We ran TASK on near-interfacial O_i defect in an a-Al$_2$O$_3$/a-InGa$_3$Zn$_2$O$_8$ stack (at a depth of 3.6 Å in amorphous Al$_2$O$_3$ from interface 1, bonded to 1 Al + 1 O for q = +1 and to 4 Al for q = -2) (remark: one site in one model; a metastable level in HSE06; the same calculation in HSE06 missed its lab check) and found that its (0/-1) charge transition level above the VBM of amorphous InGa$_3$Zn$_2$O$_8$ is 1.03 eV and its (-1/-2) charge transition level above the VBM of amorphous InGa$_3$Zn$_2$O$_8$ is 1.34 eV.
When N_O defect near the interface between amorphous HfO$_2$ and the amorphous InGa$_3$Zn$_2$O$_8$ beneath it (0.6 Å deep in a-InGa$_3$Zn$_2$O$_8$, measured from interface 1) is calculated with DFT-HSE06 (remark: one site in one model; the glass itself may hold the carrier; includes a wider rearrangement of the stack; this method missed its lab check), the (+3/+2) charge transition level above the VBM of amorphous InGa$_3$Zn$_2$O$_8$ is 2.46 eV, the (+2/+1) charge transition level above the VBM of amorphous InGa$_3$Zn$_2$O$_8$ is 2.74 eV and the (+1/-1) charge transition level above the VBM of amorphous InGa$_3$Zn$_2$O$_8$ is 2.75 eV.